HfRh31 (Pm-3m) by DFT (r2SCAN) => volume 13.9 Å³/atom
PtLaGe (#109) by DFT-PBEsol => volume 22.4 Å³/atom
BeCu2GeTe4 (#121) by HSE06+D3 => volume 24.4 Å³/atom
ZnMg4O5 (#12) by r2SCAN+rVV10 => volume 9.3 Å³/atom